Computed values

- Cr2F5 (C2/c), temperature: 300: Boltzmann equation in PET-OMat, on a structure that the potential relaxed and DFT didn't (remark: without scattering by spins) MLIP-BTE ⟨κ_lat⟩ at room temperature 3.16 W/m-K, lattice thermal conductivity along the most conductive direction at room temperature from the Boltzmann transport equation with a machine-learned potential 4.18 W/m-K, MLIP-BTE phonon thermal conductivity at room temperature, minimised over all directions 1.83 W/m-K, lattice thermal conductivity anisotropy ratio κ_max/κ_min at room temperature (BTE, machine-learned potential) 2.28, average lattice thermal conductivity without isotope scattering at room temperature from the Boltzmann transport equation with a machine-learned interatomic potential 3.17 W/m-K, κ_lat (a axis, 300 K, MLIP-BTE) 1.86 W/m-K